r2SCAN meta-GGA gives C on Si's site next to Hf on Si's site in beta-Si3N4 [P63/m] (charge -2, C1 symmetry, atom: the defect's C, with 2 N and 1 Si as neighbours) a largest principal self-force constant with all other atoms frozen of 65.4 eV/Å², an intermediate principal value of the onsite force-constant tensor Φii (all other atoms clamped) of 42.7 eV/Å² and a self-force constant along the softest principal axis with the rest of the lattice frozen of 11.5 eV/Å².
r2SCAN meta-GGA gives the complex formed by a Sc substitutional on Si and a native C interstitial in 4H-SiC (4H polytype, charge -2, Cs symmetry, atom: the defect's C, with 1 C, 2 Si and 1 Sc as neighbours) a largest principal self-force constant with all other atoms frozen of 62.5 eV/Å², an intermediate principal value of the onsite force-constant tensor Φii (all other atoms clamped) of 19.8 eV/Å² and a self-force constant along the softest principal axis with the rest of the lattice frozen of 14.7 eV/Å².
r2SCAN meta-GGA predicts that the complex formed by a N substitutional on As and an As-site vacancy in GaAs (charge -1, C1 symmetry, atom: the defect's N, with 4 Ga as neighbours) has a largest principal self-force constant with all other atoms frozen of 10.8 eV/Å², an intermediate principal value of the onsite force-constant tensor Φii (all other atoms clamped) of 10.2 eV/Å² and a self-force constant along the softest principal axis with the rest of the lattice frozen of 8.08 eV/Å².
r2SCAN meta-GGA gives the complex formed by a Si substitutional on Hf and a native O interstitial in monoclinic HfO2 (charge +1, at a 3-fold site of O, C1 symmetry, atom: the defect's Si, with 6 O as neighbours) a largest principal self-force constant with all other atoms frozen of 34.8 eV/Å², an intermediate principal value of the onsite force-constant tensor Φii (all other atoms clamped) of 20.6 eV/Å² and a self-force constant along the softest principal axis with the rest of the lattice frozen of 18.4 eV/Å².
r2SCAN meta-GGA gives the complex formed by a substitutional Ge atom and an O interstitial defect in Si (charge 0, C1 but nearly Cs symmetry, atom: the defect's O, with 2 Si as neighbours) a largest principal self-force constant with all other atoms frozen of 63.5 eV/Å², an intermediate principal value of the onsite force-constant tensor Φii (all other atoms clamped) of 1.64 eV/Å² and a self-force constant along the softest principal axis with the rest of the lattice frozen of 0.90 eV/Å².
r2SCAN meta-GGA gives the complex formed by a B substitutional on Si and a F interstitial defect in quartz (SiO2) [P3221, #154] (charge -1, C1 symmetry, atom: the defect's F, with 1 Si as neighbours) a largest principal self-force constant with all other atoms frozen of 28.0 eV/Å², an intermediate principal value of the onsite force-constant tensor Φii (all other atoms clamped) of 5.92 eV/Å² and a self-force constant along the softest principal axis with the rest of the lattice frozen of 4.38 eV/Å².
r2SCAN meta-GGA gives the complex formed by a Ca substitutional on Ga and a P substitutional on N in GaN (charge +1, C1 symmetry, atom: the defect's P, with 1 N, 3 Ga and 1 Ca as neighbours) a largest principal self-force constant with all other atoms frozen of 28.6 eV/Å², an intermediate principal value of the onsite force-constant tensor Φii (all other atoms clamped) of 20.0 eV/Å² and a self-force constant along the softest principal axis with the rest of the lattice frozen of 17.5 eV/Å².
r2SCAN meta-GGA predicts that the complex formed by a Si substitutional on Hf and a H interstitial defect in ordered Hf0.5Zr0.5O2 [Pc, #7] (polar orthorhombic phase, Hf and Zr in alternate (001) planes, charge -1, C1 symmetry, atom: the defect's Si, with 1 H and 3 O as neighbours) has a largest principal self-force constant with all other atoms frozen of 47.4 eV/Å², an intermediate principal value of the onsite force-constant tensor Φii (all other atoms clamped) of 39.2 eV/Å² and a self-force constant along the softest principal axis with the rest of the lattice frozen of 34.2 eV/Å².
r2SCAN meta-GGA gives the complex formed by a F substitutional on O and a H interstitial defect in theta-Al2O3 (charge 0, at a 3-fold site of O, C1 symmetry, atom: the defect's F, with 3 Al and 1 H as neighbours) a largest principal self-force constant with all other atoms frozen of 16.8 eV/Å², an intermediate principal value of the onsite force-constant tensor Φii (all other atoms clamped) of 7.15 eV/Å² and a self-force constant along the softest principal axis with the rest of the lattice frozen of 4.60 eV/Å².
r2SCAN meta-GGA gives Si on Ga's site next to interstitial O in InGaZnO4 [P2/m] (Ga and Zn ordered in rows, charge +1, C1 but nearly Cs symmetry, atom: the defect's O, with 1 O, 1 Si and 1 In as neighbours) a largest principal self-force constant with all other atoms frozen of 33.2 eV/Å², an intermediate principal value of the onsite force-constant tensor Φii (all other atoms clamped) of 22.1 eV/Å² and a self-force constant along the softest principal axis with the rest of the lattice frozen of 4.93 eV/Å².
r2SCAN meta-GGA predicts that the complex formed by a Ca substitutional on Zr and a H interstitial defect in m-ZrO2 (charge -1, C1 symmetry, atom: the defect's H, with 1 O, 1 Ca and 1 Zr as neighbours) has a largest principal self-force constant with all other atoms frozen of 36.0 eV/Å², an intermediate principal value of the onsite force-constant tensor Φii (all other atoms clamped) of 5.29 eV/Å², a self-force constant along the softest principal axis with the rest of the lattice frozen of 2.02 eV/Å² and a ΔZPE (H − D, harmonic approximation) of 89 meV.
r2SCAN meta-GGA predicts that the complex formed by a N substitutional on O and a Si substitutional on In in bixbyite In2O3 (charge +3, C1 symmetry, atom: the defect's N, with 1 O and 1 Si as neighbours) has a largest principal self-force constant with all other atoms frozen of 35.2 eV/Å², an intermediate principal value of the onsite force-constant tensor Φii (all other atoms clamped) of 19.5 eV/Å² and a self-force constant along the softest principal axis with the rest of the lattice frozen of 3.68 eV/Å².
r2SCAN meta-GGA gives the complex formed by a C substitutional on O and a Zr substitutional on Ga in beta-Ga2O3 [C2/m, #12] (charge -1, at a 6-fold site of Ga and a 4-fold site of O, C1 symmetry, atom: the defect's C, with 3 Ga and 1 Zr as neighbours) a largest principal self-force constant with all other atoms frozen of 34.8 eV/Å², an intermediate principal value of the onsite force-constant tensor Φii (all other atoms clamped) of 21.5 eV/Å² and a self-force constant along the softest principal axis with the rest of the lattice frozen of 16.4 eV/Å².
r2SCAN meta-GGA gives the complex formed by a substitutional C atom and a H interstitial defect in Ge (at the measured lattice, charge -1, C3v symmetry, atom: the defect's C, with 1 H and 3 Ge as neighbours) a largest principal self-force constant with all other atoms frozen of 33.4 eV/Å², an intermediate principal value of the onsite force-constant tensor Φii (all other atoms clamped) of 14.9 eV/Å² and a self-force constant along the softest principal axis with the rest of the lattice frozen of 14.9 eV/Å².